Ag_i point defect near the interface of a-HfO2 on a-InGaZn4O7 (3.7 Å into amorphous InGaZn4O7 from interface 2, bonded to 4 O at charge +5 and to 3 O + 3 Zn at charge +1) was studied in TASK (remark: one site in one model; a metastable level in HSE06; the glass itself may hold the carrier; includes a wider rearrangement of the stack; the defect moves or rebonds away from this site; its depth differs with its charge), where its (+4/+1) charge transition level above the a-InGaZn4O7 VBM equals 0.09 eV and its (+2/+1) charge transition level above the a-InGaZn4O7 VBM equals 0.15 eV.